DFT results

GGA-PBEsol gives Nb2Ba2Se2OF2 (space group I4/mmm, no. 139) a formation energy of -2.3 eV per atom.
r2SCAN+rVV10+SOC predicts that Pb4CaS5 (space group I4/m, no. 87) has a volume of 26 Å³ per atom.
r²SCAN predicts that Sc2Se3 (scandium(III) selenide) (space group R-3c, no. 167) has a formation energy of -1.9 eV per atom.
GGA-PBEsol gives Si3O4 (space group Pbam) a volume of 10 Å³ per atom.